DFT results

Calculations on Y2Al2SnSi (Amm2) with r2SCAN meta-GGA yield an occupation n_5p per Sn atom of 2.9, a mean energy of the filled tin 5p states measured from the Fermi level of -2.87 eV, an occupation n_3p per Si atom of 3.0 and a mean energy of the filled silicon 3p states measured from the Fermi level of -3.01 eV.
Calculations on BaSr2Ni (Cmcm) with r2SCAN+rVV10 yield an occupation n_5p per Ba atom of 6.0, a mean energy of the filled barium 5p states measured from the Fermi level of -14.07 eV, an occupation n_3d per Ni atom of 9.2 and a mean energy of the filled nickel 3d states measured from the Fermi level of -1.28 eV.
With r2SCAN+rVV10, we obtain for SrCa2SnTe4 (P2/m) an occupation n_5s per Sn atom of 1.9, a barycentre of the filled part of the Sn 5s band referenced to the valence band edge E_v of -5.45 eV, an occupation n_5p per Sn atom of 1.8, an occupation n_5s per Te atom of 1.8, a barycentre of the filled part of the Te 5s band referenced to the valence band edge E_v of -10.32 eV and an occupation n_5p per Te atom of 5.1.
Calculations on CaS₄Zr₂ (#63) with r2SCAN meta-GGA yield an occupation n_4d per Zr atom of 2.9, an occupation n_3p per S atom of 4.8 and a mean energy of the filled sulfur 3p states measured from the Fermi level of -4.61 eV.
With r2SCAN+U, we obtain for CeHfV2O6 (P1) an occupation n_3d per V atom of 3.3, a barycentre of the filled part of the V 3d band referenced to the valence band edge E_v of -2.13 eV, an occupation n_2p per O atom of 4.9 and a barycentre of the filled part of the O 2p band referenced to the valence band edge E_v of -4.93 eV.
With r2SCAN+rVV10, we obtain for PaScTe₄ (#10) an occupation n_3d per Sc atom of 1.7, a barycentre of the filled part of the Sc 3d band referenced to the valence band edge E_v of -1.68 eV, an occupation n_6d per Pa atom of 2.9, an occupation n_5f per Pa atom of 1.6, a barycentre of the filled part of the Pa 5f band referenced to the valence band edge E_v of -0.95 eV and an occupation n_5s per Te atom of 1.7.
With r2SCAN meta-GGA, we obtain for K7SrBi2B15O30 (R32) an occupation n_2p per B atom of 1.1, a barycentre of the filled part of the B 2p band referenced to the valence band edge E_v of -5.73 eV, an occupation n_2p per O atom of 5.0 and a barycentre of the filled part of the O 2p band referenced to the valence band edge E_v of -3.75 eV.
With r2SCAN meta-GGA, we obtain for GdO₈RbSe₂ (#12) an occupation n_4p per Se atom of 1.4, a barycentre of the filled part of the Se 4p band referenced to the valence band edge E_v of -5.01 eV, an occupation n_2p per O atom of 4.9 and a barycentre of the filled part of the O 2p band referenced to the valence band edge E_v of -1.84 eV.
With r2SCAN meta-GGA, we obtain for BaMgO₂ (#129) an occupation n_5p per Ba atom of 5.9, a barycentre of the filled part of the Ba 5p band referenced to the valence band edge E_v of -10.99 eV, an occupation n_2p per O atom of 5.5 and a barycentre of the filled part of the O 2p band referenced to the valence band edge E_v of -1.33 eV.
Calculations on CuNaO₅Os (#15) with r2SCAN+U yield an occupation n_3d per Cu atom of 9.4, a barycentre of the filled part of the Cu 3d band referenced to the valence band edge E_v of -2.19 eV, an occupation n_5d per Os atom of 4.8, a barycentre of the filled part of the Os 5d band referenced to the valence band edge E_v of -6.16 eV, an occupation n_2p per O atom of 4.8 and a barycentre of the filled part of the O 2p band referenced to the valence band edge E_v of -3.68 eV.
With r2SCAN meta-GGA, we obtain for Cu₃ScSe₃ (#148) an occupation n_3d per Cu atom of 9.8, a barycentre of the filled part of the Cu 3d band referenced to the valence band edge E_v of -2.45 eV, an occupation n_3d per Sc atom of 1.8, a barycentre of the filled part of the Sc 3d band referenced to the valence band edge E_v of -3.24 eV, an occupation n_4p per Se atom of 4.9 and a barycentre of the filled part of the Se 4p band referenced to the valence band edge E_v of -4.11 eV.
Calculations on C14H24N6Rb2 (P-1) with r2SCAN+rVV10 yield an occupation n_4p per Rb atom of 6.0, a barycentre of the filled part of the Rb 4p band referenced to the valence band edge E_v of -12.54 eV, an occupation n_2p per C atom of 2.6, a barycentre of the filled part of the C 2p band referenced to the valence band edge E_v of -7.20 eV, an occupation n_2p per N atom of 3.7 and a barycentre of the filled part of the N 2p band referenced to the valence band edge E_v of -6.65 eV.
With r2SCAN meta-GGA, we obtain for GaGe₃Ir₄Sr₂ (#115) an occupation n_4s per Ge atom of 1.5, a mean energy of the filled germanium 4s states measured from the Fermi level of -9.46 eV, an occupation n_4p per Ge atom of 2.9 and a mean energy of the filled germanium 4p states measured from the Fermi level of -4.01 eV.
With r2SCAN meta-GGA, we obtain for PdSi3As2 (P1) an occupation n_4d per Pd atom of 9.1, a mean energy of the filled palladium 4d states measured from the Fermi level of -4.31 eV, an occupation n_3p per Si atom of 2.6, a mean energy of the filled silicon 3p states measured from the Fermi level of -3.87 eV, an occupation n_4s per As atom of 1.6 and a mean energy of the filled arsenic 4s states measured from the Fermi level of -11.36 eV.
With r2SCAN meta-GGA, we obtain for GaHf₄S₈ (#216) an occupation n_4s per Ga atom of 1.3, a mean energy of the filled gallium 4s states measured from the Fermi level of -7.18 eV, an occupation n_4p per Ga atom of 1.5, an occupation n_5d per Hf atom of 2.8, an occupation n_3p per S atom of 4.6 and a mean energy of the filled sulfur 3p states measured from the Fermi level of -4.62 eV.
Calculations on O₁₂Rb₂Si₄U (#2) with r2SCAN meta-GGA yield an occupation n_3p per Si atom of 0.9, a barycentre of the filled part of the Si 3p band referenced to the valence band edge E_v of -4.95 eV, an occupation n_2p per O atom of 5.0 and a barycentre of the filled part of the O 2p band referenced to the valence band edge E_v of -2.73 eV.
Calculations on In₂La₄O (#139) with r2SCAN meta-GGA yield an occupation n_5d per La atom of 1.8, a mean energy of the filled lanthanum 5d states measured from the Fermi level of -1.77 eV, an occupation n_4f per La atom of 0.1, a mean energy of the filled lanthanum 4f states measured from the Fermi level of -1.87 eV, an occupation n_5s per In atom of 1.2 and a mean energy of the filled indium 5s states measured from the Fermi level of -5.17 eV.
With r2SCAN meta-GGA, we obtain for MgSc₄Zr (#12) an occupation n_3d per Sc atom of 1.9, a mean energy of the filled scandium 3d states measured from the Fermi level of -0.87 eV, an occupation n_4d per Zr atom of 3.4 and a mean energy of the filled zirconium 4d states measured from the Fermi level of -0.95 eV.
With r2SCAN meta-GGA, we obtain for BaIn₂Ir₄Sn₄ (#121) an occupation n_5p per In atom of 2.0, a barycentre of the filled part of the In 5p band referenced to the valence band edge E_v of -3.27 eV, an occupation n_5s per Sn atom of 1.4, a barycentre of the filled part of the Sn 5s band referenced to the valence band edge E_v of -7.44 eV, an occupation n_5p per Sn atom of 2.6 and a barycentre of the filled part of the Sn 5p band referenced to the valence band edge E_v of -3.09 eV.
With r2SCAN meta-GGA, we obtain for CdF₆K₂Li (#225) an occupation n_3p per K atom of 6.0, a mean energy of the filled potassium 3p states measured from the Fermi level of -10.11 eV, an occupation n_4d per Cd atom of 9.7, a mean energy of the filled cadmium 4d states measured from the Fermi level of -5.82 eV, an occupation n_2p per F atom of 5.7 and a mean energy of the filled fluorine 2p states measured from the Fermi level of -1.70 eV.
With r2SCAN meta-GGA, we obtain for La2Ce3AcN6 (C2/m) an occupation n_2p per N atom of 3.9 and a mean energy of the filled nitrogen 2p states measured from the Fermi level of -2.55 eV.
With r2SCAN+U, we obtain for Fe₂LaO₆Pb (#44) an occupation n_4f per La atom of 0.2, a mean energy of the filled lanthanum 4f states measured from the Fermi level of -2.65 eV, an occupation n_3d per Fe atom of 5.6, a mean energy of the filled iron 3d states measured from the Fermi level of -6.42 eV, an occupation n_2p per O atom of 5.0 and a mean energy of the filled oxygen 2p states measured from the Fermi level of -3.08 eV.
With r2SCAN meta-GGA, we obtain for LiEuAs (Pnma) an occupation n_5d per Eu atom of 1.5, an occupation n_4f per Eu atom of 6.9, a mean energy of the filled europium 4f states measured from the Fermi level of -0.33 eV, an occupation n_4s per As atom of 1.5, a mean energy of the filled arsenic 4s states measured from the Fermi level of -10.74 eV and an occupation n_4p per As atom of 4.1.
With r2SCAN meta-GGA, we obtain for Y2Ir2Zn3 (C2/m) an occupation n_4d per Y atom of 2.3, a mean energy of the filled yttrium 4d states measured from the Fermi level of -2.55 eV, an occupation n_5d per Ir atom of 8.4, a mean energy of the filled iridium 5d states measured from the Fermi level of -2.51 eV, an occupation n_3d per Zn atom of 9.9 and a mean energy of the filled zinc 3d states measured from the Fermi level of -7.26 eV.